HSE06-D3(BJ)//r2SCAN+rVV10 predicts that the reaction [C2H3O2]* + Ru(acac)3 → acac* + [C2H3O2]Ru(acac)2 (Ru(acac)3 = tris(acetylacetonato)ruthenium) at a full inhibitor layer of acetic acid (bound by AcOH + OH* → C2H3O2* + H2O; 0.7 per nm²) on SiOCH, modeled as methylated amorphous SiO<sub>2</sub> with 2.8 Si-CH<sub>3</sub> and 1.4 OH per nm² (1.45 nm² cell) (remark: not checked against measurements; one patch of a glass that a learned potential made; the by-product is still bonded; the slab may have a lower form) has a reaction energy (from the separated reactants to an intermediate that still holds the by-product) of 0.42 eV.

HSE06-D3(BJ)//r2SCAN+rVV10 gives the reaction O-H* + O-Mg(C5H5)* → (O)2Mg* + CpH (later ligand exchange; following O-H* + MgCp2 → O-Mg(C5H5)* + CpH; the grafted Mg is bonded to one O and two OH of the surface) on OH-terminated α-Al<sub>2</sub>O<sub>3</sub>(0001) with a bridging-OH coverage of 15.3 per nm² (1.37 nm² cell) (remark: r2SCAN+rVV10 missed its lab check on barriers) an activation barrier of 0.88 eV, a reverse barrier (from the adsorbed products) of 0.14 eV and an overall barrier (largest rise from any state to a later one, desorption included) of 1.65 eV.

r²SCAN gives the Al vacancy on Al-terminated Cmmm Al2Ti(001) (ideal cut, lowest-energy termination, with the a axis shorter than b) (remark: not checked against measurements; uses lower magnetic states in which it wasn't relaxed; this ideal face wouldn't be stable in equilibrium) a Vineyard attempt frequency (across [100]) of 67 THz and a magnitude of the saddle's imaginary frequency (across [100]) of 3.8 THz.

r2SCAN-D4//ωB97X-D3(BJ) gives the gas-phase dissociative ionization e⁻ + acnac → CH3CCHC(O)CH3⁺ + NMe + 2 e⁻ (parent molecule: the neutral radical of the 4-methylamino-3-penten-2-onato ligand) (remark: not checked against measurements) a thermochemical threshold energy at 0 K of 11.29 eV.

LDA predicts that monoclinic (P21/c) ZrO2 with La on 12.5% of the cation sites, Ce on 6.25% of the cation sites and compensating vacancies on 3.12% of the O sites (stress-free, one quasi-random Zr26La4Ce2O62 cell) (remark: not checked against measurements) has a theoretical band gap (counting any defect levels) of 2.06 eV.

r2SCAN+rVV10 gives perovskite-type SrTiO<sub>3</sub> in which calcium replaces 6 of the strontium atoms in 8 formula units (one quasi-random cell, stress-free, space group P42mc) (remark: not checked against measurements) a largest displacement of O from its ideal site of 0.41 Å.

PBEsol on r2SCAN geometries predicts that Cu-site Al at the (111) ISF in Cu (copper) (Fm-3m) (remark: not checked against measurements) has a segregation energy (on the site nearest the fault plane, negative if bound) of -0.066 eV.

r2SCAN+rVV10//rev-vdW-DF2 predicts that dissociation of adsorbed CHNH into HCN* and H* on Al-terminated Al<sub>3</sub>Ta(110) (remark: the same calculation in rev-vdW-DF2 missed its lab check) has an activation barrier from the adsorbed reactant of 1.56 eV.